Computed values

formula & symmetry & system & method & remark & energy relative to the R-3m structure [meV/atom] \\
\hline
HZO & #88 & - & MACE-MPA-0 (machine-learned potential) & - & -32.14 \\
InGaN2 & Pna21 & - & GFN1-xTB (tight binding) & - & -259.9 \\
AuAg & #221 & - & PET-OMAD-S (machine-learned potential) & - & 25.04 \\
CaSi2 & Fm-3m & - & LDA & doubtful: it includes the strain energy of another functional's geometry & 852.4 \\
GST124 & #160 & - & LAK & doubtful: it includes the strain energy of another functional's geometry & -133.2 \\
Mg$_{3}$ZnO$_{4}$ & #65 & - & revPBE+U & - & -2.43 \\
manganese(II) chloride & #164 & - & SevenNet-0 (machine-learned potential) & not the ground state; doubtful: it includes the strain energy of another functional's geometry & -0.55 \\
simple cubic antimony & - & - & MS2 & doubtful: it includes the strain energy of another functional's geometry & 39.98 \\
2H graphite (carbon) & - & - & PET-OMAD-S (machine-learned potential) & doubtful: it includes the strain energy of another functional's geometry & -0.82 \\
In$_{2}$PAs & #115 & - & PBE+D2 & doubtful: it includes the strain energy of another functional's geometry & -70.05 \\
NiFe & Pm-3m & - & MACE-MPA-0 (machine-learned potential) & - & 38.19 \\
Pb2SSe & R-3m & started as Cm & PBEsol & doubtful: it includes the strain energy of another functional's geometry & -0.01 \\
SnGe & #186 & - & GFN1-xTB (tight binding) & - & -48.93 \\
FeCl2 & Fm-3m & - & r2SCAN+rVV10 & not the ground state; doubtful: it includes the strain energy of another functional's geometry & 406.7 \\
ScAlN$_{2}$ & #141 & - & PET-OMat-S (machine-learned potential) & - & 40.64 \\
Bi2Se3 & C2/c & - & LDA & doubtful: it includes the strain energy of another functional's geometry & 92.23 \\
SiSn & #186 & - & PBE & - & -57.84 \\
3R-tungsten disulfide & - & - & rev-vdW-DF2 & - & -283.9 \\
titanium monosulfide & #187 & - & BLYP & doubtful: it includes the strain energy of another functional's geometry & -89.70 \\
CaGe2 & Cmmm & - & MACE-MPA-0 (machine-learned potential) & doubtful: it relaxed to a cell whose proportions differ from the given one's by over 8% & 82.01 \\
PtTe & #225 & - & optB86b-vdW & doubtful: it includes the strain energy of another functional's geometry & 147.0 \\
zinc-blende SiGe & - & - & GFN1-xTB (tight binding) & - & 18.63 \\
cadmium chloride & #115 & - & MACE-MPA-0+D3(BJ) (machine-learned potential) & - & 90.12 \\
B3 magnesium oxide & - & - & WC & doubtful: it includes the strain energy of another functional's geometry & 90.13 \\
Ni3Cu & I4/mmm & - & SevenNet-0 (machine-learned potential) & - & -6.65 \\
zinc-blende GaP & F-43m & - & PBE & - & -133.0 \\
norsethite BaMgC$_{2}$O$_{6}$ & #166 & R32 starting configuration & PBE & - & 0.00 \\
CaGa$_{2}$ & #141 & - & LDA & doubtful: it includes the strain energy of another functional's geometry & -151.4 \\
copper(II) chloride & #225 & - & PET-OMat-S (machine-learned potential) & doubtful: it includes the strain energy of another functional's geometry & 395.9 \\
ScGaN$_{2}$ & #33 & - & MACE-MPA-0 (machine-learned potential) & - & -84.40 \\
rock-salt silicon carbide & - & - & GFN1-xTB (tight binding) & - & 212.2 \\
CsCl-type CoFe & - & - & PET-OMat-S (machine-learned potential) & - & -128.8 \\